ωB97M-V//ωB97X-D3(BJ) run on gaseous CrBr, name: chromium monobromide (remark: a ground state's spin is unsure) finished: contribution of chromium 4s atomic orbitals to the molecular orbital holding the excess electron in the relaxed anion = 54 %, contribution of chromium 3d atomic orbitals to the molecular orbital holding the excess electron in the relaxed anion = 17 %, contribution of bromine 4p atomic orbitals to the molecular orbital holding the excess electron in the relaxed anion = 11 %, excess-electron orbital weight outside the occupied free-atom shells (relaxed anion) = 17 %, root-mean-square (RMS) radius of the orbital occupied by the extra electron in the geometry-optimized anion = 2.4 angstrom
ωB97M-V//ωB97X-D3(BJ) run on gaseous CrF, name: chromium monofluoride finished: contribution of chromium 4s atomic orbitals to the molecular orbital holding the excess electron in the relaxed anion = 85 %, excess-electron orbital weight outside the occupied free-atom shells (relaxed anion) = 12 %, root-mean-square (RMS) radius of the orbital occupied by the extra electron in the geometry-optimized anion = 2.6 angstrom